1. zinc cyanamide in R3̄m, no. 166, -1.6% biaxial strain in the (11-20) plane: mBEEF theoretical smallest direct gap 3.916 eV
2. Ga₄ZnP₄S in R3m, no. 160: HSE12 theoretical smallest direct gap 2.689 eV